Calculated properties

With HSE06 hybrid DFT, we obtain for the (11-20) surface of ordered In1.5Al0.5O3 (R-3, rhombohedral) (terminated by half a plane of O over In and 2 O, from the bulk band edges) an IP of 7.5 eV.
With HSE06 hybrid DFT, we obtain for the (1 1 0) surface of α-tin difluoride (terminated by Sn over F and SnF3, from the bulk band edges) an IP of 5.9 eV.
Calculations on the (01-12) surface of CaGeF6 (R-3) (ending in F over 2 F, from the bulk band edges) with r2SCAN meta-GGA yield an IP of 10.4 eV.
With HSE06 hybrid DFT, we obtain for the (110) surface of Rb3CrF7 (P4/mbm) (ending in half a plane of Rb2F2 over Rb, from the bulk band edges) an IP of 7.2 eV.
Calculations on the (201) surface of Ba2La2Se5 (Cmce) (ending in La over BaSe2, from the bulk band edges) with r²SCAN+rVV10 yield an IP of 4.2 eV.
Calculations on the (1 0 0) surface of KZn(BH4)Cl2 (P2_1/m, monoclinic) (terminated by half a plane of K over H and Cl, from the bulk band edges) with HSE06 hybrid DFT yield an IP of 6.4 eV.
With HSE06 hybrid DFT, we obtain for the (01-12) surface of Ba3CaRuO6 (R-3c, rhombohedral) (terminated by O over Ba, from the bulk band edges) an IP of 4.2 eV.
With r2SCAN meta-GGA, we obtain for the (0 1 0) surface of brownmillerite Sr2In2O5 (terminated by half a plane of O over O, from the bulk band edges) an IP of 5.7 eV.
With HSE06 hybrid DFT, we obtain for the (1 0 0) surface of distorted perovskite calcium hafnium sulfide (terminated by 2 S over Ca, from the bulk band edges) an IP of 6.6 eV.
With r²SCAN+rVV10, we obtain for the (1 0 0) surface of Na(CH4ON2)Cl·H2O (C2, monoclinic) (terminated by H over H and N, from the bulk band edges) an IP of 5.7 eV.
With r2SCAN meta-GGA, we obtain for the (10-11) surface of SrIr2P2 (P3221) (ending in half a plane of Ir over P, Ir and P, from the bulk band edges) an IP of 4.2 eV.
Calculations on the (0 1 1) surface of DyAgSe2 (P2_12_12_1, orthorhombic) (terminated by Ag over Se, from the bulk band edges) with r2SCAN meta-GGA (remark: 4f levels left out) yield an IP of 5.5 eV.
With HSE06 hybrid DFT, we obtain for the (01-120) surface of ordered Hg0.2Cd0.8S (R3m, rhombohedral) (terminated by HgCd4S5 over HgCd4S5, from the bulk band edges) an IP of 6.4 eV.
With HSE06 hybrid DFT, we obtain for the (0 0 1) surface of CaTi2F10 (C2, monoclinic) (terminated by half a plane of F over F and TiF, from the bulk band edges) an IP of 11.7 eV.
Calculations on the (1 0 0) surface of GeTe (germanium(II) telluride) (Pnma, orthorhombic) (terminated by Ge over Te, from the bulk band edges) with r²SCAN+rVV10 yield an IP of 4.4 eV.
Calculations on the (11-20) surface of Sr4HfO6 (R-3c, rhombohedral) (terminated by 2 Sr over 2 O, from the bulk band edges) with HSE06 hybrid DFT yield an IP of 4.8 eV.